cubic boron nitride (space group F-43m), O–C complex (O_{N}–C_{B}), charge -1, spin 1/2, about Cs symmetry, nucleus: B with 4 N at 1.52 to 1.59 Å, 2.11 Å from the atom with the most spin, mean of 2 alike; PBEsol on HSE06 geometries; isotropic hyperfine parameter a for ¹¹B 10.7 MHz; axial part b of the boron-11 hyperfine tensor (where A∥ = a + 2b) 1.01 MHz; nuclear quadrupole coupling constant of ¹¹B 0.33 MHz; site spin magnetisation (Voronoi-cell integration) 0.016 electrons